First-principles data

AlAs5In4 (R3m, rhombohedral)
functional: DFT (PBEsol)
remark: without LO-TO splitting
maximum zone-center phonon frequency (no LO-TO splitting): 350 cm⁻¹

Mn2CoNi (P4/mmm)
functional: MEAM (force field)
remark: doubtful: it relaxed to a cell whose proportions differ from the given one's by over 8%; without LO-TO splitting
maximum zone-center phonon frequency (no LO-TO splitting): 277 cm⁻¹

HfTiMo2C4 (C2/m)
functional: PET-OMAD-S (machine-learned potential)
remark: without LO-TO splitting
maximum zone-center phonon frequency (no LO-TO splitting): 748 cm⁻¹

Ta2Mo3 (Fmmm)
functional: MACE-MPA-0 (machine-learned potential)
remark: without LO-TO splitting
maximum zone-center phonon frequency (no LO-TO splitting): 237 cm⁻¹

AlGa4P5 (I-4, tetragonal)
functional: DFT (PBE)
remark: without LO-TO splitting
maximum zone-center phonon frequency (no LO-TO splitting): 418 cm⁻¹

AgAuNi2 (C2/m, monoclinic)
functional: PET-OMat-S (machine-learned potential)
remark: without LO-TO splitting
maximum zone-center phonon frequency (no LO-TO splitting): 235 cm⁻¹

Al2AsSb (R3m, rhombohedral)
functional: TPSS
remark: without LO-TO splitting
maximum zone-center phonon frequency (no LO-TO splitting): 351 cm⁻¹

AgAl2Co (P4/mmm, tetragonal)
functional: DFT (PBE)
remark: without LO-TO splitting
maximum zone-center phonon frequency (no LO-TO splitting): 340 cm⁻¹